Calculated properties

formula & symmetry & functional & remark & result \\
\hline
AgLi$_3$Pd$_4$Zr$_4$ & Imm2 & r2SCAN+SOC & - & density of electronic states g(E) within roughly 0.4 eV on either side of the Fermi level 0.538 states/eV per atom \\
MgLiSc$_4$ & P-1 & LDA & doubtful: the cells may differ in a second way, such as a distortion that only some of them made, so their differences needn't come from the stated change & density of electronic states g(E) within roughly 0.4 eV on either side of the Fermi level 1.298 states/eV per atom \\
Zn$_2$Au$_4$CdMgBa$_2$ & C222 & PBEsol & - & density of electronic states g(E) within roughly 0.4 eV on either side of the Fermi level 0.453 states/eV per atom; isotropic shear modulus μ (Hill approximation) 17.24 GPa; E$_{Hill}$ 47.30 GPa; highest Γ-point phonon frequency of the simulation cell 245.5 cm^-1; BaMgAu$_2$Zn–BaCdAu$_2$Zn mixing energy (I-4m2 endmembers as reference) -2.135 meV atom⁻¹; Poisson's ratio (Voigt–Reuss–Hill average) 0.372 \\
Rh3AgGa2 & P4/mmm & optB88-vdW & - & density of electronic states g(E) within roughly 0.4 eV on either side of the Fermi level 0.490 states/eV per atom \\